First-principles data

Within r²SCAN+rVV10 with HSE06 band edges, 1L MoSSe (S side down) supported on Pd(100) (remark: this method failed a lab check: a barrier's change between two contacts, against spectra) is found to have an electron barrier of 0.809 eV and a hole barrier of 1.14 eV.
Within r²SCAN+rVV10 with HSE06 band edges, the Fm-3m Xe(110)/F-43m BN(110) heterojunction is found to have a valence offset (film less substrate) of -0.177 eV and a conduction offset (film less substrate) of 1.00 eV.
Within r²SCAN+rVV10 with HSE06 band edges, a Fd-3m MgCu2(111)/R-3m Bi2Se3(0001) stack (remark: this method failed a lab check: a barrier's change between two metals on one substrate) is found to have a hole barrier of 0.991 eV.
Within DFT (r2SCAN), Ti4CN3 (R-3m) is found to have a volume of 10 Å³/atom.
LaAlO3(10−14) (rhombohedral perovskite structure) covered by Ru(0001) was studied in r²SCAN+rVV10 (remark: this method failed a lab check: a work of adhesion's change between two substrates), where its work of separation equals 1.47 J/m², its work of adhesion (at most twice the metal's surface energy) equals 1.47 J/m² and its contact angle equals 123 degrees.
Within r²SCAN+rVV10 with HSE06 band edges, a Pm-3m HoTl(110)/Pn-3m Cu2O(110) stack (remark: this method failed a lab check: a barrier's change between two metals on one substrate; 4f levels left out) is found to have an electron barrier of 0.774 eV and a hole barrier of 1.18 eV.
Within r²SCAN+rVV10, Fm-3m DyH2(111) on Fm-3m ZrO2(111) is found to have a shortest distance across of 2.20 Å and an interface dipole of -0.537 eV.
P42/mnm MoO2(101) on Fm-3m Pt(111) was studied in r²SCAN+rVV10, where its work of separation equals 2.64 J/m² and its shortest distance across equals 2.22 Å.
Within an estimate of the branch point (r²SCAN), K2NiF4-type dibarium stannate is found to have a height of the branch point above the valence-band top of 2.61 eV.
F-43m BP(100) grown on Pnma GeS(100) was studied in r²SCAN+rVV10, where its work of separation equals 2.11 J/m², its shortest distance across equals 1.83 Å and its interface dipole equals 0.323 eV.
a Fm-3m Au(111)/Pnma Sr2Si(100) stack was studied in r²SCAN+rVV10 with HSE06 band edges (remark: this method failed a lab check: a barrier's change between two metals on one substrate), where its electron barrier equals 0.627 eV and its hole barrier equals 0.165 eV.
Within r²SCAN+rVV10 with HSE06 band edges, an I4/mcm Ir3Si(001)/R3c BiAlO3(11-20) stack (remark: this method failed a lab check: a barrier's change between two metals on one substrate) is found to have an electron barrier of 0.803 eV and a hole barrier of 2.88 eV.
Within r²SCAN+rVV10, P-4m2 AlInAs2(100) [zincblende (110)] grown on I4/mmm SrO2(001) is found to have a work of separation of 1.40 J/m², a shortest distance across of 1.67 Å and an interface dipole of 0.185 eV.
Within r²SCAN+rVV10 with HSE06 band edges, the 2D heterostructure PtSTe/WSSe is found to have an electron barrier from the lower sheet into the upper of -0.430 eV.
P6_3/mmc MoTe2(0001) grown on F-43m GaSb(110) was studied in r²SCAN+rVV10, where its work of separation equals 0.238 J/m², its shortest distance across equals 3.74 Å and its interface dipole equals 0.00920 eV.
Within r²SCAN+rVV10, I4/mmm In(101) grown on Pnma BeAl2O4(100), lattice match 3 (remark: this method failed a lab check: work of separation) is found to have a work of separation of 1.22 J/m².
Within DFT (r2SCAN), a MoSi2 contact to BAs(110) is found to have an interface energy of 2.01 J/m².
Within r²SCAN+rVV10, F-43m LiZnN(110) grown on P4_2/mnm GeO2(110), lattice match 2 is found to have a work of separation of 0.772 J/m², a shortest distance across of 1.83 Å and an interface dipole of -1.23 eV.
Fdd2 Ba3P4(010) grown on P4_2/mnm SnO2(100) was studied in r²SCAN+rVV10, where its work of separation equals 1.11 J/m², its shortest distance across equals 2.48 Å and its interface dipole equals -2.63 eV.
1L WS2 supported on Sn(100) was studied in r²SCAN+rVV10, where its unrelaxed work of separation equals 0.374 J/m², its spacing equals 3.39 Å, its work function of the contact equals 4.24 eV and its change of vacuum level on adding the sheet equals 0.225 eV.
F-43m GaP(110) grown on Pbcn MgNb2O6(100) was studied in r²SCAN+rVV10, where its work of separation equals 0.815 J/m², its shortest distance across equals 1.99 Å and its interface dipole equals 1.36 eV.
Within r²SCAN+rVV10, R-3m Bi4Se3(0001) on R-3 Y6WO12(10-11) is found to have a shortest distance across of 2.38 Å and an interface dipole of 0.529 eV.
Within DFT (r2SCAN), a K contact to InP(110) is found to have an interface energy of -0.0878 J/m².
Within r²SCAN+rVV10 with HSE06 band edges, F-43m AgI(110) on F-43m GaN(110) is found to have a valence offset (film less substrate) of 0.436 eV and a conduction offset (film less substrate) of -0.292 eV.